{"compound": "Ga1 N1", "system": "nearest-neighbor P_{N}–Fe_{Ga} pair, charge +1, spin 2, about C3v symmetry, nucleus: Ga with 4 N at 1.92 to 1.98 Å, 2.91 Å from the atom with the most spin, mean of 3 alike", "method": "PBEsol on HSE06 geometries", "remark": "may be spin-contaminated", "⁶⁹Ga quadrupole coupling constant [MHz]": 15.1, "local spin population from Voronoi analysis [electrons]": 0.007}
{"compound": "β-Ga2O3", "system": "As_{Ga}, charge +1, spin 1/2, on the Ga site with 4 O at a mean 1.84 Å, about Cs symmetry, nucleus: Ga with 6 O at 1.92 to 2.11 Å, 3.54 Å from the atom with the most spin, mean of 2 alike", "method": "r2SCAN on HSE06 geometries", "remark": "this charge is never the stable one", "⁶⁹Ga quadrupole coupling constant [MHz]": 17.9, "local spin population from Voronoi analysis [electrons]": 0.006}